We ran r²SCAN on Ca$_{8}$Nb$_{7}$SbO$_{32}$ [No. 1] and found that its volume is 14 Å³/atom. We ran r2SCANh on the bismuth gallium oxide Bi$_{3}$GaO$_{6}$ [No. 8] (nonmagnetic calculation) and found that its volume is 16 Å³/atom. We ran r2SCAN+rVV10 on Zr4BN2 [Cmcm] and found that its volume is 14 Å³/atom. When Gd$_{2}$AgIn$_{3}$ intermetallic [No. 25] is calculated with r²SCAN, the volume is 25 Å³/atom.